First-principles data

With DFT-r2SCAN, we obtain for Ru₂NiRhAl₂ [P4mm] (5 GPa) a volume of 12.7 Å³/atom. With WC, we obtain for Sr₂Zn₄GeSi₃ [P4̄m2] a volume of 19.2 Å³/atom.